First-principles data

cubic Y$_{2}$O$_{3}$, $\mathrm{Hf_{Y}}$ center, charge 0, spin 1/2, on the Y site with 6 O at a mean 2.28 Å, about C1 symmetry, nucleus: Y with 6 O at 2.24 to 2.38 Å, 3.81 Å from the atom with the most spin by PBEsol on HSE06 geometries (remark: hardly checked against measurements for such a metal; the orbital term is left out, and may be large; the isotropic part lacks core polarization) → ⁸⁹Y Fermi contact coupling a$_{iso}$ -23.1 MHz, axial component b of the ⁸⁹Y hyperfine tensor (where A∥ = a + 2b) -2.33 MHz